formula	space group	system	method	remark	electron affinity [eV]
2H-VSe2	P63/mmc	sheet, 1 layer	rVV10	-	5.4
Pb2SBr2	Cmcm	sheet, 2 layers	hybrid DFT (HSE06)	-	3.0
trigonal SrMg$_{2}$As$_{2}$	P$\bar{3}$m1, #164	(10$\bar{1}$1) surface plane, 13.5 Å film	BEEF-vdW	-	2.7
RuTl2Cl2Br4	C2/m	(001) surface, 11.6 Å thin film	hybrid DFT (HSE06)	doubtful: this k-mesh is coarse for a metal	5.3
(010)-oriented Cd5SSeTe3 surface	#8	4.4 Å thin film	HISS	-	3.3
hexagonal CsMo$_{3}$S$_{3}$	P6$_{3}$/m, #176	(0001) surface plane, 8.8 Å film	WC	-	4.1
Re2SSeTe2	-	Po substituting for S in a sheet, 1 in 6	HISS	doubtful: the cell isn't fully relaxed	3.8
tetragonal Zn$_{2}$SnGeAs$_{4}$	I$\bar{4}$, #82	(100) surface plane, 11.5 Å film	hybrid DFT (HSE06)	-	4.5
rhombohedral Sr$_{2}$P	R$\bar{3}$m, #166	(11$\bar{2}$0) surface plane, 8.8 Å film	hybrid DFT (HSE06)	-	2.4
CdGeN2	-	(010) film, about 14 Å thick (on the ordered crystal's own axes), with Zn for the outermost Cd	vdW-DF3-opt2	-	5.4
fluorite-type radium fluoride	-	(110) surface plane, 4.5 Å film	DFT (r2SCAN)	-	0.7
In3AsS3	Cm	(010) surface, 8.1 Å film	hybrid DFT (HSE06)	-	4.2
tetragonal Li$_{6}$S$_{2}$Se	I4/mmm, #139	(101) surface plane, 15.8 Å film	DFT (LDA)	-	2.1
rhombohedral Al$_{3}$B$_{2}$As$_{5}$	R3m, #160	(11$\bar{2}$0) surface plane, 7.5 Å film	hybrid DFT (HSE06)	-	4.2
In$_{2}$Ga$_{2}$Se$_{3}$Te	-	2D sheet	DFT (r2SCAN)	doubtful	4.4
orthorhombic CuBiSF$_{2}$	Cmcm, #63	(110) surface plane, 7.3 Å film	DFT (PBEsol)	-	3.6
tetragonal InAlP$_{2}$	I$\bar{4}$2d, #122	(110) surface plane, 6.0 Å film	DFT (PBEsol)	-	4.8
monoclinic Cs$_{2}$Tl$_{3}$Cl$_{5}$	C2/m, #12	(100) surface plane, 20.0 Å film	DFT (LDA)	-	2.5
tetragonal Cs$_{2}$AuH$_{5}$	I4mm, #107	(100) surface plane, 15.5 Å film	DFT (PBEsol)	-	1.8
tetragonal BeZnS$_{2}$	I$\bar{4}$2d, #122	(110) surface plane, 5.4 Å film	DFT (PBEsol)	-	3.9
CaZnAsH	R-3m	(11-20) surface, 4.1 Å film	hybrid DFT (HSE06)	-	2.3
trigonal Pb$_{2}$Bi$_{2}$S$_{5}$	P$\bar{3}$m1, #164	2D sheet, 1 layer	hybrid DFT (HSE06)	-	5.1
CdZnSe2	Pmn21	(100) surface, 8.2 Å film	rev-vdW-DF2	-	4.3
rhombohedral Sr$_{2}$AsCl	R$\bar{3}$m, #166	(11$\bar{2}$0) surface plane, 8.9 Å film	r2SCAN+SOC	-	2.3